With r²SCAN+rVV10, we obtain for the added Ga atom (originally bonded to 6 F) carrying 2 PMe3 on GaF$_3$(01$\bar{1}$2) with a single GaF$_3$ unit added (cell area 2.01 nm²) (remark: a state may be metastable) a Bader charge q of the gallium atom of 1.66 e, a total Bader charge of the ligands of 0.85 e, a displacement of the Ga atom away from the surface of 1.01 Å, a length of the shortest bond between Ga and a surface atom of 1.95 Å and a number of surface bonds retained by the Ga atom of 2.
With r²SCAN+rVV10, we obtain for a top Ga atom (originally bonded to 3 F and 2 O) carrying 1 en (en = ethylenediamine) on β-Ga$_2$O$_3$(010) slab with a fluorinated surface holding 11.6 F per nm² (cell area 1.37 nm²) (remark: the surface is metastable, as it has a lower form) a Bader charge q of the gallium atom of 2.05 e, a total Bader charge of the ligands of 0.37 e, a displacement of the Ga atom away from the surface of 0.15 Å, a length of the shortest bond between Ga and a surface atom of 1.86 Å and a number of surface bonds retained by the Ga atom of 5.
Calculations on a top Ga atom (originally bonded to 3 N and 2 Cl) carrying 2 tfac (the surface has 2 Cl fewer; tfac = trifluoroacetylacetonate) on GaN(0001) with Cl:Ga(top) = 3:4 (cell area 1.05 nm²) with r²SCAN+rVV10 (remark: a state may be metastable; crowded by its periodic images; the polar slab has an unscreened field) yield a Bader charge q of the gallium atom of 1.96 e, a total Bader charge of the ligands of -1.32 e, a displacement of the Ga atom away from the surface of 3.32 Å, a length of the shortest bond between Ga and a surface atom of 2.35 Å and a number of surface bonds retained by the Ga atom of 2.